Computed values

Compound, Space group, System, measured, Method, Remark, Result
BaSnS2, -, "(010) film, about 12 Å thick", -, LDA, -, EA 2.30 eV
α-LiAlO2, R-3m, "(11-20) surface, 8.4 Å film", -, GGA-PBE, doubtful: it includes the strain energy of another functional's geometry, surface formation energy 2.07 J/m^2
NaLiTa2O6, R3, -, -, GGA-PBE, -, cell volume per atom 11.6 Å³ per atom
PbGeS3, "P21/c, no. 14", "2D form, 1 layer", -, HSE06@PBE, -, EA 3.36 eV
HfSiTe(100), "P4/nmm, no. 129", 3.7 Å film, -, WC, -, electronic DOS in a window of about ±0.2 eV centered on the Fermi energy 0.847 states/eV per atom
Ti3S4, "P63/m, no. 176", -, -, PET-MAD-S 1.6 (machine-learned potential), -, bulk elastic modulus 71 GPa
NiPtTi2Ge2, "R3m, no. 160", -, -, LDA, -, directional harmonic mean hole mass ⟨1/m_h*⟩⁻¹ 1.040 m_0
cubic ZnTe(110), -, 8.7 Å film, "surface energy 0.56 J/m² ((110) face, fracture energy, fracture experiments)", PBE+D3(BJ), doubtful: it includes the strain energy of another functional's geometry, surface formation energy 0.45 J/m^2
BN, P-6m2, "sheet, 2 layers", -, LDA, -, directional harmonic mean hole mass ⟨1/m_h*⟩⁻¹ 1.289 m_0
AlKGeO4, "P31c, no. 159", -, -, r²SCAN0, -, computed largest gap near E_F 6.718 eV; computed E_gap (HOMO-LUMO) 6.718 eV
Mo2WTaSe8, "P3m1, no. 156", -, -, PBE+D3(BJ), -, electronic DOS in a window of about ±0.4 eV centered on the Fermi energy 0.203 states/eV per atom
CdCaI4, "P2/m, no. 10", -, -, PBE+D3(BJ), -, bulk elastic modulus 15 GPa
Cd3SeTe2(100), "I-4m2, no. 119", 4.5 Å film, -, PBE+D3(BJ), -, EA 3.55 eV
AuCa2As, "Immm, no. 71", "neutral gold-on-calcium antisite defect, under -3% of biaxial strain in the (110) plane (on the ordered crystal's own axes), 32-atom cell, from the pure elements", -, GGA-PBEsol, -, defect formation energy 2.14 eV
Sn3TiO8, "Cmmm, no. 65", "neutral tin vacancy (site 1 of 2), 24-atom cell", -, GGA-PBEsol, doubtful, net μ_spin per cell 3.999 μ_B; largest local magnetic moment (spin contribution) 0.804 μ_B
Al2CaSi2(11-20), "P-3m1, no. 164", 8.3 Å film, -, GGA-PBEsol, -, EA 3.57 eV
SnCa2, "Pnma, no. 62", -, -, GGA-PBE, -, cell volume per atom 31.8 Å³ per atom
In2PAs, P3m1, "Si substituting for As (site 3 of 3), 8.33% Si", -, LAK, "doubtful: the moment doesn't fit the electron count, so bands are partly filled on this k-mesh", net μ_spin per cell 0.555 μ_B; largest local magnetic moment (spin contribution) 0.082 μ_B
PtTiSe2Te2, "P-3m1, no. 164", "aluminum atom occupying a platinum lattice site, 1 in 4", -, r²SCAN+D3(BJ), -, ΔE_sub 0.11 eV
Fe2AsI, "P4mm, no. 99", "2D form, 4 layers", -, PBE+D3(BJ), doubtful, E_vac − E_F 5.13 eV
Fe2AlSi(110), "Fm-3m, no. 225", 5.9 Å film, -, GGA-PBE, doubtful, E_vac − E_F 4.83 eV
ZrSi2-type HfGe2(001), -, 9.4 Å film, -, GGA-PBEsol, -, ⟨d_NN⟩ 2.639 angstrom; distance between the top and bottom atomic planes of the slab 7.771 angstrom; shortest interatomic distance 2.528 angstrom
Cd5STe4, "Cm, no. 8", "neutral cadmium vacancy (site 4 of 5), 30-atom cell, from the pure elements", -, r²SCAN, -, defect formation energy 2.78 eV
PtSTe(11-20), "P3m1, no. 156", 7.7 Å film, -, PBE+rVV10L, -, E_vac − E_F 5.09 eV
Al2In2CdZnO8, "Imm2, no. 44", -, -, r²SCAN, -, formation energy from the elements -2.23 eV atom⁻¹
Ge2Si, "P3m1, no. 156", "antimony atom occupying a germanium lattice site (site 3 of 8), 4.17% Sb", -, GGA-PBEsol, -, computed E_gap (HOMO-LUMO) 0.000 eV
TiSiGe(110), "F222, no. 22", 4.3 Å film, -, r²SCAN, -, electronic DOS in a window of about ±0.2 eV centered on the Fermi energy 0.380 states/eV per atom
HfTiS2Se2, -, "In substituting for Hf in a sheet, 25% In", -, GGA-PBE, -, E_vac − E_F 5.82 eV
NiCoRuGe6, "P3m1, no. 156", -, -, r²SCAN, -, electronic DOS in a window of about ±0.4 eV centered on the Fermi energy 0.434 states/eV per atom
VO2(B), "C2/m, no. 12", -, -, PW91, -, electronic DOS in a window of about ±0.4 eV centered on the Fermi energy 0.448 states/eV per atom; spin polarization P close to the Fermi level 82.56 %; largest local magnetic moment (spin contribution) 1.153 μ_B
Si5GeN8, "Pm, no. 6", "neutral nitrogen vacancy (site 8 of 8), 28-atom cell, from the pure elements", -, MACE-MPA-0 (machine-learned potential), -, defect formation energy 4.84 eV
Ge2Sb4S3Te5, "Pm, no. 6", -, -, LDA, doubtful: it includes the strain energy of another functional's geometry, formation energy from the elements -0.13 eV atom⁻¹